* α-cristobalite SiO₂(101) with a single-silanol density of 4.9 nm⁻², reaction Si-O-H* + InMe3 → Si-O-InMe2* + CH4 (next cycle's ligand exchange; following O-H* + SiCl4 → O-SiCl3* + HCl and then O-SiCl3* + H2O → O-SiCl2(OH)* + HCl and then O-SiCl2(OH)* + H2O → O-SiCl(OH)2* + HCl and then O-SiCl(OH)2* + H2O → O-Si(OH)3* + HCl; the grafted Si is bonded to one O of the surface), 1.63 nm² cell: RPBE//r2SCAN+rVV10 (remark: r2SCAN+rVV10 missed its lab check on barriers) activation energy from the adsorbed state 0.59 eV, energy of the activated complex with the isolated reactants taken as zero 0.66 eV, reverse energy barrier from the product state before desorption 1.43 eV, effective barrier with desorption included (largest climb from any state to a later one along the reaction path) 0.66 eV
* silicon (001)-2x1 passivated with hydrogen except at the sites involved, reaction F* + H* → HF(g) (recombinative desorption) at facing atoms of two dimer rows (Ge-F and Ge-H), 2.36 nm² cell: HSE06-D3(BJ)//r2SCAN+rVV10 with a ωB97M-V cluster correction (remark: r2SCAN+rVV10 missed its lab check on barriers; a state with two lone dangling bonds may have a lower, spin-polarized form) Ea 2.36 eV, reverse energy barrier from the product state before desorption 0.34 eV
* a-Si:H supercell of composition H₁₂Si₁₀₈ (hydrogen atomic fraction 10%), reaction Si-Si + HCl → Si-Cl + H-Si of one molecule with one Si-Si bond, mean over 2 typical bonds: rev-vdW-DF2 on r2SCAN+rVV10 geometries (remark: barely checked against measurements; a learned potential made the glass; probably about 0.2 eV too low, to judge by coupled cluster on molecules; many such bonds gave no path; the molecule may have easier ways to react; at some sites the attacked bond doesn't fully break) activation energy relative to the molecule's lowest-energy state next to the bond 0.11 eV
* Ge(111), with one H on each top Ge atom, reaction Ge-H* + TiCl4 → Ge-TiCl3* + HCl (ligand exchange on a hydrogen-ended surface), 1.25 nm² cell: r2SCAN+rVV10 (remark: not checked against measurements) activation energy from the adsorbed state 1.63 eV, ΔE‡ measured from the infinitely separated reactants 1.32 eV, energy barrier of the reverse surface reaction, from adsorbed products 0.62 eV, overall reaction barrier, maximum energy rise from any state to a subsequent state, including product desorption 1.63 eV
* clean GaN(10-10), reaction Al(CH3)3(g) → Al(CH3)2* + CH3* (dissociative adsorption; Al(CH3)2 goes to the N atom and CH3 to the Ga atom) at two top atoms that face each other across a trough (bare Ga and bare N), 1.32 nm² cell: rev-vdW-DF2//r2SCAN+rVV10 (remark: r2SCAN+rVV10 missed its lab check on barriers) activation energy from the adsorbed state 0.08 eV, ΔE‡ measured from the infinitely separated reactants -1.72 eV, reverse barrier 0.42 eV
* β-Si₃N₄(10-10) with NH₂ and NH coverages of 4.5 and 4.5 nm⁻², etch step (*N)2SiF2 + HF(g) → (*N)SiF3 + *NH (HF breaking the Si-N back bond; once the site has reacted with 1 HF), 1.32 nm² cell: r2SCAN+rVV10 (remark: this method missed its lab check on barriers) activation energy from the adsorbed state 1.86 eV, transition-state energy minus the sum of the isolated reactant energies 0.93 eV, reverse barrier 2.05 eV
* uncovered (10-10) face of ZnO in the wurtzite structure, reaction Ti(OiPr)4 → Ti(OiPr)3* + OiPr* (dissociative adsorption), 1.34 nm² cell: RPBE//r2SCAN+rVV10 (remark: r2SCAN+rVV10 missed its lab check on barriers; a lower path may exist; crowded by its periodic images) activation energy from the adsorbed state 0.59 eV, ΔE‡ measured from the infinitely separated reactants 0.33 eV, reverse barrier 0.16 eV
* silicon (001)-2x1 passivated with hydrogen except at the sites involved, reaction Br* + H* → HBr(g) (recombinative desorption) at facing atoms of two dimer rows (Si-Br and Si-H), 2.36 nm² cell: r2SCAN+rVV10 (remark: this method missed its lab check on barriers; no saddle was found) Ea 3.28 eV
* fluorinated In₂O₃(111) surface of the bixbyite phase at a F coverage of 3.4 nm⁻², ligand transfer F* + HCl → Cl* + HF, which hands Cl to a top In atom (originally bonded to 3 O and 3 F), 1.78 nm² cell: RPBE//r2SCAN+rVV10 (remark: r2SCAN+rVV10 missed its lab check on barriers; a barrierless path may exist; the reagent may bind far more strongly at the surface's O) activation energy from the adsorbed state 0.57 eV, overall activation energy with desorption included, taken as the largest climb from any state to a later one 0.67 eV
* clean InAs(110), reaction AsH3(g) → AsH2* + H* (dissociative adsorption; AsH2 goes to the In atom and H to the As atom) at two bonded surface atoms (bare In and bare As), 1.57 nm² cell: HSE06-D3(BJ)//r2SCAN+rVV10 (remark: r2SCAN+rVV10 missed its lab check on barriers) activation energy from the adsorbed state 1.24 eV, ΔE‡ measured from the infinitely separated reactants 0.49 eV, reverse barrier 1.36 eV
* hydroxylated α-Al₂O₃(0001) slab carrying 15.3 bridging OH groups per square nanometre, reaction O-H* + SiMeCl3 → O-SiMeCl2* + HCl (first ligand exchange), 1.37 nm² cell: HSE06-D3(BJ)//r2SCAN+rVV10 (remark: r2SCAN+rVV10 missed its lab check on barriers) activation energy from the adsorbed state 1.00 eV, energy of the activated complex with the isolated reactants taken as zero 0.37 eV, effective barrier with desorption included (largest climb from any state to a later one along the reaction path) 1.00 eV
* otherwise hydrogen-covered InN(0001) surface, reaction SiH2Cl2(g) + NH2* → NH(SiH2Cl)* + HCl(g) (exchange with a surface group; the two bonds swap partners) at a surface In atom, H on three top atoms in four, a neighbouring In bears H, 1.30 nm² cell: HSE06-D3(BJ)//r2SCAN+rVV10 (remark: not checked against measurements; a higher saddle may lie on the way; the saddle may be that of another motion; the surface rearranged as it relaxed) ΔE‡ (from an intermediate) 2.05 eV, ΔE‡ measured from the infinitely separated reactants -0.29 eV, backward barrier from an intermediate 2.05 eV, overall reaction barrier, maximum energy rise from any state to a subsequent state, including product desorption 2.19 eV
* zinc-blende ZnS(110) with 1 ML of H₂S (one per surface Zn), one third dissociated to SH + H, reaction S-H* + ZnEt2 → S-ZnEt* + C2H6 (first ligand exchange), 1.22 nm² cell: rev-vdW-DF2//r2SCAN+rVV10 (remark: r2SCAN+rVV10 missed its lab check on barriers; the reference surface relaxed to a lower form) activation energy from the adsorbed state 0.30 eV, ΔE‡ measured from the infinitely separated reactants -0.28 eV, energy barrier of the reverse surface reaction, from adsorbed products 1.88 eV, overall reaction barrier, maximum energy rise from any state to a subsequent state, including product desorption 0.30 eV
* ZrO₂ (amorphous), reaction Zr-O + H2S → Zr-SH + H-O of one molecule with one Zr-O bond, at one 2.01 Å bond picked for a low transition state, with the attacked Zr bonded to 6 O, and the leaving O to 3 Zr at angles of 99° and 151° to the bond: rev-vdW-DF2 on r2SCAN+rVV10 geometries (remark: barely checked against measurements; a learned potential made the glass; other bonds change too; probably about 0.2 eV too low, to judge by coupled cluster on molecules; the search is unsure in glasses with a metal; the highest of 2 saddles; includes the molecule's move from another atom, where it may react more easily; next to no barrier is left with zero-point energy; the attacked bond doesn't fully break; a higher saddle may lie on the way) activation energy relative to the molecule's lowest-energy state next to the bond 0.02 eV
* clean GaAs(110) surface, reaction PH2C(CH3)3(g) → PHC(CH3)3* + H* (dissociative adsorption; PHC(CH3)3 goes to the As atom and H to the Ga atom) at two top atoms that face each other across a trough (bare Ga and bare As), 1.35 nm² cell: rev-vdW-DF2//r2SCAN+rVV10 (remark: r2SCAN+rVV10 missed its lab check on barriers; a higher saddle may lie on the way) activation energy from the adsorbed state 1.16 eV, ΔE‡ measured from the infinitely separated reactants 0.16 eV, reverse barrier 0.29 eV
* clean (-111) face of m-HfO₂, reaction H2 → H* + H* (dissociative adsorption), 1.31 nm² cell: RPBE//r2SCAN+rVV10 (remark: r2SCAN+rVV10 missed its lab check on barriers) activation energy from the adsorbed state 0.87 eV, energy of the activated complex with the isolated reactants taken as zero 0.91 eV, reverse barrier 0.37 eV, overall Ea (max. rise from any state to a later state) 0.91 eV
* clean GaAs(110), reaction Te (adatom) + As (top layer) → Te (top layer) + As (adatom) (an adatom's exchange into the top layer), 1.35 nm² cell: RPBE//r2SCAN+rVV10 (remark: not checked against measurements) activation energy Ea 0.77 eV, reverse barrier 0.64 eV
* adsorbate-free Nb(110), reaction Ti(NMe2)4 → Ti(NMe2)3* + NMe2* (dissociative adsorption), 1.23 nm² cell: RPBE//r2SCAN+rVV10 (remark: r2SCAN+rVV10 missed its lab check on barriers; its electronic state is in doubt) activation energy from the adsorbed state 0.48 eV, ΔE‡ measured from the infinitely separated reactants 0.76 eV, reverse barrier 0.10 eV, effective energy barrier (largest climb from any state to any later state on the path) 0.76 eV
* otherwise H-covered Ge(001)-2×1, reaction Ge2H6(g) → GeH3* + GeH3* (dissociative adsorption; GeH3 goes to the Ge atom and GeH3 to the Ga atom) at the two atoms of one dimer (bare Ge and bare Ga), 2.56 nm² cell: rev-vdW-DF2//r2SCAN+rVV10 (remark: r2SCAN+rVV10 missed its lab check on barriers) activation energy from the adsorbed state 0.73 eV, ΔE‡ measured from the infinitely separated reactants 0.27 eV, reverse barrier 1.48 eV, effective energy barrier (largest climb from any state to any later state on the path) 0.73 eV
* otherwise clean AlAs(110), reaction CH3* + H* → CH4(g) (recombinative desorption) at two bonded surface atoms (Al-CH3 and As-H), 1.36 nm² cell: rev-vdW-DF2//r2SCAN+rVV10 (remark: r2SCAN+rVV10 missed its lab check on barriers; a higher saddle may lie on the way) Ea 1.28 eV, reverse energy barrier from the product state before desorption 1.46 eV
* hydroxylated anatase TiO2(001), with 4.7 terminal OH per nm², reaction O-H* + SiH2(NEt2)2 → O-SiH2(NEt2)* + HNEt2 (first ligand exchange), 1.28 nm² cell: r2SCAN+rVV10 (remark: this method missed its lab check on barriers; a barrierless path may exist; a higher saddle may lie on the way; the saddle covers only a later part of the step) Ea (relative to the path's starting point) 0.10 eV, ΔE‡ measured from the infinitely separated reactants -1.02 eV, overall reaction barrier, maximum energy rise from any state to a subsequent state, including product desorption 0.46 eV
* adsorbate-free Re(0001), reaction SiH4 → SiH3* + H* (dissociative adsorption), 1.05 nm² cell: r2SCAN+rVV10 (remark: this method missed its lab check on barriers) activation energy from the adsorbed state 0.07 eV, ΔE‡ measured from the infinitely separated reactants -3.06 eV, reverse barrier 0.28 eV
* adsorbate-free Al(111), reaction Si2H6 → SiH3* + SiH3* (dissociative adsorption), 1.10 nm² cell: r2SCAN+rVV10 (remark: this method missed its lab check on barriers; a lower path may exist) activation energy from the adsorbed state 1.32 eV, ΔE‡ measured from the infinitely separated reactants 1.03 eV, effective energy barrier (largest climb from any state to any later state on the path) 1.32 eV
* otherwise H-covered cubic SiC(001)-2×1 (3C polytype), reaction BH2* → BH* + H* (decomposition of an adsorbed fragment; the group's H moves to a surface Si atom that is bonded to its site) at the two atoms of one dimer (Si-BH2 and bare Si), 1.52 nm² cell: r2SCAN+rVV10 (remark: this method missed its lab check on barriers; other bonds change too; the surface rearranged as it relaxed) activation energy Ea 0.94 eV, reverse barrier 1.09 eV
* ZnSnO₃ (amorphous), reaction Sn-O + NH3 → Sn-NH2 + H-O of one molecule with one Sn-O bond, at one 1.96 Å bond picked for a low transition state, with the attacked Sn bonded to 5 O, and the leaving O to 1 Sn and 2 Zn at angles of 110° and 112° to the bond: r2SCAN on r2SCAN+rVV10 geometries (remark: barely checked against measurements; a learned potential made the glass; other bonds change too; probably about 0.2 eV too low, to judge by coupled cluster on molecules; the search is unsure in glasses with a metal; the attacked bond doesn't fully break; a higher saddle may lie on the way) activation energy relative to the molecule's lowest-energy state next to the bond 0.54 eV
* hydroxylated Y₂O₃(111) (bixbyite) with 3.1 μ-OH per nm², reaction OH* + MeOH → OMe* + H2O (surface group's replacement), 1.94 nm² cell: r2SCAN+rVV10 (remark: not checked against measurements; the product isn't quite the equation's) activation energy from the adsorbed state 0.38 eV, energy of the activated complex with the isolated reactants taken as zero -0.77 eV, reverse energy barrier from the product state before desorption 0.33 eV, effective barrier with desorption included (largest climb from any state to a later one along the reaction path) 1.13 eV